Simulation summary

At the r2SCAN ΔSCF on r2SCAN+rVV10 geometries level, a C atom (bonded to H, 2 C and Hf, and to Ru of the surface; one of 5 alike) of intact adsorbed HfCp2Me2 on bare Ru(0001) (coverage 0.99 per nm²) (remark: not checked against measurements; at best metastable, as a reacted form is lower) shows a core-level C 1s binding-energy shift (relative to C bonded to H, 2 C and Hf in gaseous HfCp2Me2, after adding the adsorbate-free surface's work function) of -0.28 eV, an initial-state part of the C 1s shift (relative to C bonded to H, 2 C and Hf in gaseous HfCp2Me2, after adding the adsorbate-free surface's work function) of 2.31 eV and a final-state (screening) part of the C 1s shift (relative to C bonded to H, 2 C and Hf in gaseous HfCp2Me2, after adding the adsorbate-free surface's work function) of -2.59 eV.
According to RPBE//r2SCAN+rVV10, the reaction Si2H6(g) → Si2H5* + H* (dissociative adsorption) at the two atoms of one dimer (bare Si and bare Si) on clean Si(001)-(2×1) with one Sn substituted at the closest like top-layer site that is not bonded to the reaction site (2.36 nm² simulation cell) (remark: not checked against measurements) has an adsorption energy before reaction (negative if bound) of 0.14 eV and a reaction energy relative to the separated reactants of -1.54 eV.